Calculated properties

Compound & Space group & Case & Theory & Result \\
\hline
Ba4AlFeNb2O12 & Amm2 & +4.5% uniaxial strain along [010] & PBEsol+U & net spin moment 0.25 μB/atom \\
ordered In$_{0.5}$Sc$_{0.5}$N & P3m1, trigonal & at p = 3 GPa & GGA-PBEsol & volumetric strain -2.122 % \\